compound, system, functional, remark, net Bader charge on the Ga atom [e], "Q_Bader(ligands, total) [e]", displacement of the Ga atom away from the surface [Å], d_min(Ga–surface) [Å], number of unbroken bonds between the Ga atom and the surface
"GaN(0001), with three Cl for every four top Ga atoms", "top Ga atom (originally bonded to 3 N and 2 Cl) carrying 1 CH3COO (the surface has 1 Cl fewer), 1.05 nm² cell", r2SCAN+rVV10, the polar slab has an unscreened field, 1.75, -0.65, -0.16, 1.92, 3